DFT results

* CuPt (space group Pmma): HSE06 hybrid DFT volume 13.6 Å3/atom
* Ti6Al2C (space group Fm-3m, #225): r2SCAN meta-GGA mean density of states in a window of roughly ±0.2 eV centred on E_F 1.000 states/eV per atom, spin polarisation in the vicinity of the Fermi level -55.23 %, highest spin magnetic moment among all atomic sites 0.270 μ_B
* CaGe2P2 (space group R-3m, #166), biaxial ε_∥ = -1.6%, (0001) plane: r2SCAN meta-GGA unit-cell edge length a 3.759 angstrom, unit-cell parameter c 24.85 angstrom, crystallographic density D_x 4.051 g/cm³, ⟨d_NN⟩ 2.556 angstrom, d_min(Ca–first shell) 2.896 angstrom, d_max from Ca to its first coordination shell 2.896 angstrom
* Fe3Ir2Ni5 (space group P3m1, #156), ε_[0001] = +3%, uniaxial: DFT (PBEsol) mean transverse strain ε_trans -0.594 %
* In2Al4AsPSb4 (space group Cm, #8), shear strain of +2.25% between the [001] and [010] directions: r2SCAN meta-GGA (remark: doubtful: the gap is so narrow that the bands may be crossed or inverted) theoretical minimum direct energy gap 0.051 eV
* PuSb (space group P63/mmc): MACE-MPA-0 (machine-learned potential) shear modulus (VRH average) 21.19 GPa, Hill-averaged Young's modulus 55.58 GPa, relative total energy (Pm-3m phase taken as zero) 70.59 meV atom⁻¹, ν_VRH 0.312, polycrystalline longitudinal sound velocity 2.843 km/s, v_t (polycrystal) 1.487 km/s
* Cu3Au-type Pt3In, ε_[110] = +1.6%, uniaxial: MS2 mean density of states in a window of roughly ±0.2 eV centred on E_F 0.723 states/eV per atom, average band velocity magnitude at E_F 4.028 10⁵ m/s, E_strained − E_unstrained 2.740 meV atom⁻¹, uniaxial stress (tension positive) 3.180 GPa
* Fe7Pd9 (space group I4/mmm, #139), biaxial ε_∥ = +1%, (110) plane: DFT (PBEsol) (remark: not the ground state) volume 13.6 Å3/atom
* V2Se3 (space group P-31c): MS1 (remark: doubtful: it includes the strain energy of another functional's geometry) enthalpy of formation -0.90 eV atom⁻¹
* Sc2GaSb (space group Cmcm, #63), ε_[001] = -1.2%, uniaxial: r2SCAN meta-GGA unit-cell edge length a 4.177 angstrom, lattice parameter b 21.88 angstrom, unit-cell parameter c 3.976 angstrom, crystallographic density D_x 5.145 g/cm³, ⟨d_NN⟩ 2.793 angstrom, d_max from Sc to its first coordination shell 3.236 angstrom
* Nb2C (space group P-3m1, #164): rev-vdW-DF2 (remark: without LO-TO splitting) highest optical phonon frequency at Γ 620 cm-1
* palmierite-type Ba3Nb2O8: r2SCAN meta-GGA hole eff. mass (directional harmonic avg.) 1.709 m_0
* C4H6N10 (space group P21/c): HISS theoretical minimum direct energy gap 2.709 eV
* PtNb2S4Se2 (space group C2/m): SOGGA11 (remark: doubtful: it includes the strain energy of another functional's geometry) enthalpy of formation -0.71 eV atom⁻¹
* NbW2Co4 (space group I4mm, #107): LDA+SOC total magnetic moment per atom 0.54 Bohr magnetons per atom
* SnPbGe2 (space group Cm, #8): DFT (PBEsol) mean density of states in a window of roughly ±0.4 eV centred on E_F 0.157 states/eV per atom, relative energy E_rel (reference: Pmc21 ordering) 2.889 meV atom⁻¹